{"formula": "triclinic ordered ZrS0.4Se1.6", "sg": "P-1", "case": "Sb substituting for S, 1 in 4", "xc": "r²SCAN", "remark": "doubtful: it includes the strain energy of another functional's geometry", "substitutional energy [eV]": 3.14}
{"formula": "MgCuIn4", "sg": "I4/mcm", "case": "Au substituting for Cu, 1 in 4", "xc": "SCAN+rVV10", "remark": "doubtful: it includes the strain energy of another functional's geometry", "substitutional energy [eV]": -1.06}
{"formula": "SnSb2Te4", "sg": "R-3m", "case": "Ag substituting for Sn, 1 in 4", "xc": "rVV10", "substitutional energy [eV]": 0.70}
{"formula": "orthorhombic In5GaSb6", "sg": "Pmm2", "case": "Sn substituting for In (site 1 of 3), 1 in 20", "xc": "r²SCAN", "remark": "doubtful", "substitutional energy [eV]": 0.75}